Simulation summary

Q: What does r2SCAN give for a (110)-oriented film of AgLi (with a thickness of about 13 Å) (remark: doubtful)?
A: The D(E) averaged from about 0.2 eV below to about 0.2 eV above E_F is 0.304 states/eV per atom.

Task: estimate the LDA result for a Ga2Zr(010) slab (Cmmm) (thickness t = 6.5 Å).
Answer: D(E) averaged from about 0.2 eV below to about 0.2 eV above E_F 0.382 states/eV per atom

Q: What does PBE give for a NiFeB2(010) slab (Pmn2_1) (thickness t = 5.2 Å) (remark: doubtful)?
A: The D(E) averaged from about 0.2 eV below to about 0.2 eV above E_F is 0.937 states/eV per atom.

Q: What does WC give for ordered NiGe0.5Si0.5 (P2_1/m)?
A: The D(E) averaged from about 0.2 eV below to about 0.2 eV above E_F is 0.319 states/eV per atom.